compound; space group; case; method; remark; formation energy [eV]
Sn5Ge4Si3; Pm; neutral missing Si atom (v_{Si}) (next to 4 Sn), 24-atom cell, from the pure elements; DFT (PBEsol); doubtful; 0.58
LaRhGa5; P4/mmm; neutral La self-interstitial (La_{i}), 28-atom cell, from the pure elements; MACE-MPA-0 (machine-learned potential); -; -1.61
Nb6Mn3O11; P-3m1; neutral missing Mn atom (v_{Mn}) (6-fold site), 40-atom cell, from the pure elements; r2SCAN meta-GGA; not the ground state; 1.31
Hf2TiC3; P-3m1; neutral Hf-on-Ti antisite (Hf_{Ti}), 48-atom cell, from the pure elements; r²SCAN+rVV10; -; -0.26
WMo3Se2Te6; Cm; neutral W-on-Mo antisite (W_{Mo}) (site 2 of 3), 24-atom cell, from the pure elements; SevenNet-l3i5 (machine-learned potential); doubtful: it includes the strain energy of another functional's geometry; 0.48
Cu5Zn6; Immm; neutral Zn-on-Cu antisite (Zn_{Cu}) (site 2 of 3), 33-atom cell, Cu-rich; HSE06 hybrid DFT; doubtful: it includes the strain energy of another functional's geometry; 0.49
MgRuCoGe; F-43m; neutral Ge-on-Mg antisite (Ge_{Mg}), 32-atom cell, from the pure elements; DFT (PBEsol); -; -1.15
K2N2O5; P1; neutral missing O atom (v_{O}) (site 5 of 5), 54-atom cell, from the pure elements; SCAN+rVV10; doubtful: it includes the strain energy of another functional's geometry; 2.58
InGaB2As4; P1; neutral Ga-on-As antisite (Ga_{As}) (next to 3 B), 32-atom cell, from the pure elements; r2SCAN meta-GGA; -; 1.42
NaCu2H2Se2O10; C2/m; neutral O vacancy (site 1 of 4), 34-atom cell, from the pure elements; r2SCAN meta-GGA; -; 2.88
Sr2IrPt3Al4; P-4m2; neutral Ir self-interstitial (Ir_{i}), 30-atom cell, from the pure elements; r2SCAN meta-GGA; doubtful: a label or description may not fit the structure that was computed; 1.85
Sc4PSe2S; P2/m; neutral missing Se atom (v_{Se}) (site 2 of 2), 32-atom cell, from the pure elements; r²SCAN+rVV10; -; 4.19
In5Al3Sb8; Cm; neutral Al self-interstitial (Al_{i}), 48-atom cell, from the pure elements; MS-PBEl; doubtful: it includes the strain energy of another functional's geometry; 2.00
Mn2Fe2Co; I4/mmm; neutral Co-on-Fe antisite (Co_{Fe}), 25-atom cell, from the pure elements; vdW-DF2; doubtful: it includes the strain energy of another functional's geometry; 0.41
MnCuZn6; P4/mmm; neutral Mn-on-Cu antisite (Mn_{Cu}), 32-atom cell, from the pure elements; r²SCAN+rVV10; doubtful: it includes the strain energy of another functional's geometry; -0.06
GeSi12C3; P1; neutral missing Si atom (v_{Si}) (site 6 of 12), 32-atom cell, from the pure elements; HSE06 hybrid DFT; doubtful: it includes the strain energy of another functional's geometry; 1.80
BaRh6Ge4; P-6m2; neutral N in an interstitial position (N_{i}), 33-atom cell, from the pure elements; r²SCAN+SOC; doubtful: it includes the strain energy of another functional's geometry; 2.14
Ba2Pt6GaAs; R-3m; neutral Ga self-interstitial (Ga_{i}), 30-atom cell, from the pure elements; PET-MAD-S 1.6 (machine-learned potential); -; 0.52
MoFe4Pt; F-43m; neutral Mo vacancy, 24-atom cell, from the pure elements; PET-OMat-S (machine-learned potential); -; 3.03
Mg2Si; P4/nmm; neutral Si vacancy, 24-atom cell, Mg-rich; mBEEF; doubtful: it includes the strain energy of another functional's geometry; 0.88
nickel perrhenate; P-3m1; neutral missing Re atom (v_{Re}), 33-atom cell, from the pure elements; rVV10; -; 12.22
Ca3TaNb3N8; R-3m; neutral missing Ca atom (v_{Ca}), 30-atom cell, from the pure elements; HSE06 hybrid DFT; doubtful: it includes the strain energy of another functional's geometry; 2.44
VNi2Ga; P6_3/mmc; neutral missing Ga atom (Va_{Ga}), 32-atom cell, from the pure elements; r2SCAN meta-GGA; -; 2.71
TiMoNi2Al4; Pmm2; neutral Mo-on-Ti antisite (Mo_{Ti}), 32-atom cell, from the pure elements; HSE06 hybrid DFT; doubtful: it includes the strain energy of another functional's geometry; 0.63
YAgSeTe; Cmm2; neutral missing Ag atom (v_{Ag}), 32-atom cell, from the pure elements; MACE-MPA-0+D3(BJ) (machine-learned potential); -; 0.49
In4Al4As5Sb3; Cm; neutral Sb vacancy (next to 1 Al and 3 In), 32-atom cell, from the pure elements; DFT (PBEsol); doubtful: it relaxed to a cell whose proportions differ from the given one's by over 8%; 1.92
TiSn4Se10; P-3m1; neutral H in an interstitial position (H_{i}), 45-atom cell, from the pure elements; optB88-vdW; doubtful: it includes the strain energy of another functional's geometry; 0.67
CdSn5Se6; C2/m; neutral Sn-on-Se antisite (Sn_{Se}) (site 2 of 2), 36-atom cell, from the pure elements; MACE-MPA-0 (machine-learned potential); -; 1.41
Ag2Cu7Al3; Imm2; neutral missing Al atom (v_{Al}) (next to 2 Ag and 10 Cu), 36-atom cell, from the pure elements; PET-OMat-S (machine-learned potential); -; 1.56
Cs2NaVI6; P-3m1; neutral Na self-interstitial (Na_{i}), 30-atom cell, from the pure elements; DFT (PBEsol); -; -1.30
GeBiSbTe4; P2; neutral Sb-on-Bi antisite (Sb_{Bi}) (site 1 of 2), 28-atom cell, from the pure elements; DFT-LDA; doubtful: it includes the strain energy of another functional's geometry; 0.27
BaSr15; P4/mmm; neutral Sr vacancy (site 3 of 7), 32-atom cell, Sr-rich; MACE-MPA-0 (machine-learned potential); -; 0.93